Simulation summary

When the etch step (*O)SiF3 + FNO(g) → *ONO + SiF4(g) (FNO breaking the last Si-O back bond; once the site has reacted with 2 HF) on (101)-oriented SiO2 in the alpha-cristobalite phase with 4.9 surface F atoms per nm² (in-plane cell area of 1.63 nm²) is calculated with RPBE//r²SCAN+rVV10 (remark: r2SCAN+rVV10 missed its lab check on barriers; a lower path may exist), the activation barrier (from the adsorbed state) is 1.12 eV, the transition-state energy (relative to the separated reactants) is 1.07 eV and the reverse barrier (from the adsorbed products) is 1.04 eV.
We ran HSE06-D3(BJ)//r²SCAN+rVV10 on the reaction SnCl4(g) + H* → SnCl3* + HCl(g) (exchange with a surface group; the two bonds swap partners) at a surface Si atom on H-covered Si(111) (1.15 nm² cell) (remark: not checked against measurements; other bonds change too) and found that its activation barrier (from the adsorbed state) is 1.73 eV, its transition-state energy (relative to the separated reactants) is 1.24 eV, its reverse barrier (from the adsorbed products) is 2.06 eV and its overall barrier (largest rise from any state to a later one, desorption included) is 1.74 eV.